Computed values

[DFT-r2SCAN] VWCN in P3m1, #156, under uniaxial strain of +1.6% in the [11-20] direction (remark: doubtful: the differences between the cells may be largely numerical noise or rounding): polarization-averaged intraband plasma energy = 1.983 eV, (ρλ)_avg over directions = 40.10 10⁻¹⁶ Ω m²
[DFT-r2SCAN] Ra2SrS3 in Immm: minimum optical phonon frequency ω_min at the Γ point (imaginary modes negative) = 58.51 cm⁻¹